Computed values

crystal, symmetry, case, theory, remark, result
Ti5Si3, P63/mcm, Os on Si's site, DFT (r2SCAN), not checked against measurements, dissolution energy of Os with elemental bulk Os and Si as reference states 1.81 eV
Bi_i in amorphous W4N, -, "relaxed from the largest voids, mean over sites", RPBE on r2SCAN geometries, not checked against measurements; a learned potential made the glass; the glass settled further at some sites, solution energy relative to bulk Bi 3.26 eV
NbSi2, P6222, "interstitial H, most stable site, H next to 2 Si and 2 Nb, H taken from H2 gas", RPBE on rescaled r2SCAN geometries, not checked against measurements, solution energy E_sol excluding zero-point energy 0.89 eV; zero-point-corrected dissolution energy (zero-point term from r²SCAN) 0.96 eV
tantalum carbide (Ta2C), No. 164, Bi-on-C substitution (Bi_C), DFT (r2SCAN), not checked against measurements, "Bi impurity formation energy, referenced to bulk Bi and diamond 11.39 eV"
zirconium silicide (ZrSi2), No. 63, "Ni-on-Si substitution (Ni_Si), the lowest of the inequivalent sites", PBEsol on r2SCAN geometries, not checked against measurements, dissolution energy of Ni with elemental bulk Ni and Si as reference states 0.07 eV
tantalum nitride (Ta4N5), No. 87, "Nb-on-Ta substitution (Nb_Ta), rich limits set by the pure elements or spontaneous vacancies, ignoring other compounds", optB86b-vdW on r2SCAN geometries, not checked against measurements, dissolution energy of Nb from bulk Nb (Ta-rich) 0.03 eV; dissolution energy of Nb from bulk Nb (N-rich) -2.53 eV
B_i in amorphous Ni50Zr50, -, "relaxed from the largest voids, mean over sites", PBEsol on r2SCAN geometries, not checked against measurements; a learned potential made the glass, "solution energy relative to bulk B -0.96 eV; dissolution energy at the saddle point of the lowest-barrier hop, relative to bulk B -0.09 eV"
ScAl intermetallic, No. 221, Ge-on-Sc substitution (Ge_Sc), optB86b-vdW on r2SCAN geometries, not checked against measurements, dissolution energy of Ge with elemental bulk Ge and Sc as reference states 1.31 eV